monoclinic tantalum ditelluride (space group C2/m), (20-1) facet by r2SCAN+D4 -> work function 4.88 eV
Os2TaAl (space group Fm-3m), (110) surface by r²SCAN -> work function 4.79 eV
Ga₂MgZr₂ (space group P4/mbm), (100) facet by r²SCAN -> work function 4.03 eV
Tb (terbium) (space group R-3m), (10-11) facet by r2SCAN+rVV10 -> work function 3.40 eV; vs measured: Tb (P63/mmc): work function 3 eV (photoemission)